Relaxed structures from a DFT study of these cases:
- the reaction Zr(CH3COO)2* + F* + CH3COOH(g) → Zr(CH3COO)3* + HF(g) at a top Zr atom (originally bonded to 6 F) on β-ZrF4(100)
- the reaction Zr(CH3COO)3* + F* → Zr vacancy + ZrF(CH3COO)3(g) at a top Zr atom (originally bonded to 6 F) on β-ZrF4(100)
- the reaction Zr* + 4 F* → Zr vacancy + ZrF4(g) at a top Zr atom (originally bonded to 6 F) on β-ZrF4(100)
- the reaction Zr* + 4 F* + 3 CH3COOH(g) → Zr vacancy + ZrF(CH3COO)3(g) + 3 HF(g) at a top Zr atom (originally bonded to 6 F) on β-ZrF4(100)
- the etch reaction ZrF4(s) + 3 CH3COOH(g) → ZrF(CH3COO)3(g) + 3 HF(g) of bulk ZrF4 (C2/c)
- a top Zr atom (originally bonded to 6 F) carrying 2 CH3COO (the surface has 2 F fewer) on β-ZrF4(100)
- a top Zr atom (originally bonded to 6 F) carrying 3 CH3COO (the surface has 3 F fewer) on β-ZrF4(100)

They can include metastable forms and reference structures, such as a clean host or a free molecule. Learned potentials proposed many of the starting structures, and made any amorphous part.

A slab (C6F125H9O6Zr32), relaxed in r2SCAN+rVV10 with the first 54 atoms held:
178
Lattice="12.5928 0 0 3.1541 12.1914 0 0 0 32.5" pbc="T T F"
F 8.293 0.229 6.013
F 3.203 1.425 6
F 3.574 6.325 6.014
F 11.076 7.521 6
F 10.513 4.226 6.604
F 6.764 6.041 6.618
F 5.794 10.322 6.604
F 14.638 12.137 6.618
F 1.495 4.386 6.896
F 9.369 10.482 6.896
F 5.878 0.895 7.079
F 13.751 6.991 7.079
F 4.005 3.724 7.285
F 11.879 9.819 7.285
Zr 4.113 1.719 7.613
Zr 2.83 5.574 7.57
Zr 11.987 7.815 7.613
Zr 10.704 11.67 7.57
F 10.845 2.102 8.087
F 6.126 8.197 8.088
F 8.74 5.354 8.188
F 4.021 11.45 8.188
F 11.486 5.972 8.32
F 6.767 12.068 8.32
F 4.787 5.819 8.4
F 12.66 11.915 8.4
Zr 11.532 0.152 8.48
Zr 10.416 4.125 8.471
Zr 6.812 6.248 8.48
Zr 5.697 10.221 8.471
F 7.436 0.999 9.049
F 2.662 2.151 9
F 2.717 7.094 9.049
F 10.536 8.247 9.001
F 0.376 1.393 9.327
F 5.309 2.244 9.284
F 8.855 3.015 9.265
F 12.305 3.808 9.312
F 6.688 4.335 9.289
F 8.249 7.488 9.327
F 13.182 8.34 9.285
F 4.135 9.111 9.265
F 7.586 9.904 9.312
F 14.561 10.431 9.289
F 2.225 4.56 9.396
F 10.1 10.656 9.396
F 10.72 0.757 10.428
Zr 7.088 2.545 10.386
Zr 1.327 2.974 10.4
F 10.132 5.055 10.414
F 6.001 6.853 10.428
Zr 2.369 8.641 10.386
Zr 9.201 9.069 10.4
F 5.413 11.15 10.414
F 6.205 0.96 11.452
F 1.848 1.197 11.455
F 8.637 1.639 11.495
F 3.092 3.353 11.487
F 5.608 3.479 11.532
F 8.025 4.054 11.467
F 13.398 4.658 11.539
F 14.082 7.063 11.461
F 9.715 7.288 11.455
F 3.924 7.734 11.481
F 10.976 9.425 11.474
F 3.313 10.142 11.458
F 8.669 10.736 11.544
F 12.295 2.457 11.566
F 7.574 8.546 11.57
F 13.492 9.579 11.554
F 12.22 0.09 12.339
Zr 9.387 5.392 12.344
Zr 4.669 11.487 12.336
Zr 10.61 1.463 12.371
F 10.302 3.483 12.35
F 7.498 6.192 12.374
Zr 5.891 7.56 12.371
F 5.587 9.582 12.364
F 5.099 5.683 12.755
F 11.386 5.676 12.811
F 6.671 11.779 12.794
F 12.97 11.784 12.779
F 2.704 5.202 13.142
Zr 12.16 9.904 13.149
F 10.571 11.276 13.082
F 4.609 1.784 13.172
Zr 4.3 3.815 13.155
Zr 13.403 5.986 13.178
F 12.462 7.875 13.168
Zr 8.687 12.08 13.171
F 1.496 0.625 13.988
F 6.913 1.239 13.998
F 9.316 1.823 13.99
F 2.649 2.837 14.011
F 6.235 3.632 14.007
F 13.112 4.062 14.011
F 8.678 4.324 14.014
F 9.368 6.745 13.99
F 2.155 7.38 13.996
F 4.567 7.892 13.959
F 10.516 8.935 14.035
F 3.918 10.405 13.986
F 11.833 1.834 14.061
F 7.092 7.961 14.099
F 14.056 9.759 14.08
F 8.378 10.158 14.056
F 4.906 0.194 15.136
Zr 0.992 2.309 15.133
Zr 7.802 2.763 15.117
F 4.178 4.558 15.104
Zr 3.095 8.851 15.116
F 11.951 10.697 15.095
F 12.774 6.29 15.166
Zr 8.85 8.396 15.168
F 4.872 9.17 16.141
F 8.265 0.918 16.201
F 2.689 1.458 16.191
F 9.52 3.107 16.246
F 12.112 3.206 16.232
F 3.489 7.036 16.175
F 10.592 7.541 16.224
F 6.1 2.223 16.259
F 1.9 3.88 16.271
F 7.374 4.356 16.3
F 13.941 8.422 16.297
F 9.772 9.971 16.292
F 2.807 10.47 16.35
F 0.282 0.777 16.371
F 8.179 6.847 16.357
F 7.444 9.224 16.444
Zr 3.385 5.123 17.037
Zr 11.259 11.231 17.002
F 13.316 11.427 17.027
Zr 4.536 1.133 17.066
Zr 12.436 7.266 17.1
F 5.351 5.631 17.212
F 6.816 11.457 17.205
F 4.094 3.176 17.388
F 14.158 6.11 17.43
F 11.642 5.391 17.469
F 11.883 9.317 17.509
F 9.422 12.143 17.472
F 10.844 1.483 17.653
Zr 10.766 3.529 17.858
F 9.269 4.971 17.948
Zr 5.939 9.672 17.896
Zr 7.325 5.744 18.021
Zr 15.116 11.88 17.96
F 6.404 7.674 18.109
F 4.533 11.219 18.075
F 4.34 1.117 18.948
O 12.599 3.242 18.908
F 6.728 4.185 18.947
F 3.398 5.172 18.943
O 4.244 8.783 18.866
F 12.453 7.351 18.994
O 14.98 10.024 19.001
O 11.593 11.74 18.953
O 0.392 1.065 19.201
C 3.103 9.034 19.346
C 0.617 2.283 19.466
F 9.97 3.041 19.528
F 6.824 10.022 19.533
F 8.061 6.51 19.602
O 13.693 12.123 19.626
C 12.464 12.127 19.825
H 2.628 7.079 20.017
H 2.195 3.505 20.201
C 2.572 8.104 20.384
C 1.653 2.605 20.487
H 2.331 1.768 20.628
H 14.146 8.357 20.657
H 8.293 1.399 20.918
C 8.762 0.431 21.116
H 3.232 8.163 21.253
H 1.136 2.815 21.428
H 11.14 11.948 21.477
H 9.554 0.56 21.848

A slab (C6F125H9O6Zr32), relaxed in r2SCAN+rVV10 with the first 54 atoms held:
178
Lattice="12.5928 0 0 3.1541 12.1914 0 0 0 32.5" pbc="T T F"
F 8.293 0.229 6.013
F 3.203 1.425 6
F 3.574 6.325 6.014
F 11.076 7.521 6
F 10.513 4.226 6.604
F 6.764 6.041 6.618
F 5.794 10.322 6.604
F 14.638 12.137 6.618
F 1.495 4.386 6.896
F 9.369 10.482 6.896
F 5.878 0.895 7.079
F 13.751 6.991 7.079
F 4.005 3.724 7.285
F 11.879 9.819 7.285
Zr 4.113 1.719 7.613
Zr 2.83 5.574 7.57
Zr 11.987 7.815 7.613
Zr 10.704 11.67 7.57
F 10.845 2.102 8.087
F 6.126 8.197 8.088
F 8.74 5.354 8.188
F 4.021 11.45 8.188
F 11.486 5.972 8.32
F 6.767 12.068 8.32
F 4.787 5.819 8.4
F 12.66 11.915 8.4
Zr 11.532 0.152 8.48
Zr 10.416 4.125 8.471
Zr 6.812 6.248 8.48
Zr 5.697 10.221 8.471
F 7.436 0.999 9.049
F 2.662 2.151 9
F 2.717 7.094 9.049
F 10.536 8.247 9.001
F 0.376 1.393 9.327
F 5.309 2.244 9.284
F 8.855 3.015 9.265
F 12.305 3.808 9.312
F 6.688 4.335 9.289
F 8.249 7.488 9.327
F 13.182 8.34 9.285
F 4.135 9.111 9.265
F 7.586 9.904 9.312
F 14.561 10.431 9.289
F 2.225 4.56 9.396
F 10.1 10.656 9.396
F 10.72 0.757 10.428
Zr 7.088 2.545 10.386
Zr 1.327 2.974 10.4
F 10.132 5.055 10.414
F 6.001 6.853 10.428
Zr 2.369 8.641 10.386
Zr 9.201 9.069 10.4
F 5.413 11.15 10.414
F 6.212 0.956 11.448
F 9.719 7.288 11.436
F 1.827 1.193 11.462
F 8.64 1.644 11.495
F 3.095 3.329 11.491
F 8.024 4.058 11.465
F 14.102 7.062 11.482
F 3.924 7.742 11.481
F 10.971 9.435 11.478
F 13.484 9.585 11.529
F 3.302 10.155 11.462
F 8.673 10.74 11.543
F 12.278 2.461 11.551
F 5.619 3.473 11.552
F 13.397 4.639 11.559
F 7.571 8.549 11.561
Zr 9.385 5.399 12.336
Zr 4.666 11.481 12.346
F 12.217 0.101 12.384
Zr 10.614 1.469 12.371
F 10.287 3.488 12.369
F 7.494 6.197 12.375
Zr 5.882 7.56 12.371
F 5.579 9.581 12.358
F 5.097 5.679 12.75
F 11.391 5.666 12.786
F 6.672 11.786 12.787
F 12.973 11.785 12.766
F 2.701 5.181 13.109
F 12.478 7.874 13.147
Zr 12.177 9.903 13.142
F 10.575 11.279 13.108
F 4.623 1.788 13.168
Zr 4.293 3.814 13.166
Zr 13.398 5.976 13.194
Zr 8.692 12.085 13.161
F 9.39 6.775 13.939
F 1.499 0.624 14
F 6.925 1.252 13.998
F 9.316 1.815 13.987
F 2.663 2.812 14.05
F 8.649 4.35 14.028
F 4.543 7.879 13.967
F 10.54 8.949 14.031
F 14.099 9.712 14.029
F 8.366 10.163 14.038
F 3.945 10.402 14.011
F 11.838 1.918 14.063
F 6.232 3.652 14.056
F 13.135 4.077 14.099
F 2.14 7.291 14.103
F 7.072 8.005 14.061
F 4.898 0.204 15.119
Zr 7.823 2.762 15.113
F 4.161 4.606 15.095
F 12.619 6.31 15.137
Zr 8.842 8.411 15.136
F 12.037 10.704 15.085
Zr 0.996 2.265 15.18
Zr 3.098 8.85 15.153
F 8.045 6.763 16.12
F 8.301 0.975 16.221
F 2.639 1.382 16.239
F 6.099 2.229 16.235
F 9.597 3.172 16.155
F 10.485 7.597 16.223
F 4.898 9.138 16.177
F 9.785 10.046 16.215
F 12.652 0.733 16.255
F 1.949 3.829 16.282
F 3.481 7.07 16.294
F 13.893 8.39 16.266
F 12.205 3.204 16.443
F 2.766 10.424 16.368
F 7.413 4.292 16.461
F 7.496 9.166 16.493
Zr 12.363 7.27 17.05
Zr 11.285 11.246 16.977
Zr 4.542 1.127 17.053
Zr 3.38 5.126 17.051
F 13.326 11.541 17.08
F 5.373 5.589 17.234
F 6.906 11.425 17.202
F 11.306 5.453 17.325
F 14.035 6.029 17.332
F 6.308 0.002 17.444
F 4.117 3.169 17.379
F 11.892 9.308 17.455
Zr 10.783 3.554 17.872
Zr 5.988 9.672 17.921
F 4.585 11.214 17.904
F 10.723 1.567 18.035
Zr 7.422 5.798 17.958
Zr 15.174 11.88 18.066
F 6.493 7.652 18.215
F 8.977 4.222 18.441
O 0.631 1.487 18.595
F 8.929 6.785 18.616
F 4.391 1.112 18.94
F 3.317 5.189 18.941
F 12.37 7.256 18.944
O 15.001 9.911 18.896
O 4.367 8.847 18.99
O 11.496 11.539 18.971
C 3.167 9.015 19.361
F 6.895 10.085 19.532
F 11.565 3.732 19.589
F 6.684 5.087 19.553
O 13.581 11.901 19.706
C 0.874 1.062 19.777
C 12.378 11.705 19.908
O 3.525 12.133 20.083
H 14.19 7.833 20.187
H 1.852 2.855 20.373
C 2.627 8.106 20.412
H 3.251 7.225 20.524
C 1.724 1.831 20.716
H 2.702 1.346 20.759
H 2.622 8.671 21.348
C 11.838 11.656 21.298
H 7.881 0.196 21.398
H 11.391 10.674 21.463
H 1.289 1.804 21.714
H 12.623 11.843 22.023
